Computed values

[r2SCAN meta-GGA] LuNbSe4 in C2/c, #15: avg. distance from Nb to its 6 NNs = 2.598 angstrom
[r2SCAN meta-GGA] TaNb3As2P2 in Cm: avg. distance from Nb to its 6 NNs = 2.584 angstrom, avg. distance from Ta to its 6 NNs = 2.580 angstrom
[r2SCAN meta-GGA] PbNb2O6 in C2/m, #12: avg. distance from Nb to its 6 NNs = 2.026 angstrom
[r2SCAN meta-GGA] Ta3NbAs4 in C2: avg. distance from Nb to its 6 NNs = 2.621 angstrom, avg. distance from Ta to its 6 NNs = 2.620 angstrom
[HSE06 hybrid DFT] LaNbS4 in C2/c, #15: avg. distance from Nb to its 6 NNs = 2.467 angstrom
[r2SCAN meta-GGA] PbTaNbO6 in Cm, #8: avg. distance from Nb to its 6 NNs = 2.030 angstrom, avg. distance from Ta to its 6 NNs = 2.013 angstrom
[HSE06 hybrid DFT] La2TaNbS8 in C2: avg. distance from Nb to its 6 NNs = 2.469 angstrom, avg. distance from Ta to its 6 NNs = 2.461 angstrom
[r2SCAN meta-GGA] Ta2Nb2V2AsP5 in Cm, #8: avg. distance from Nb to its 6 NNs = 2.537 angstrom, avg. distance from V to its 6 NNs = 2.459 angstrom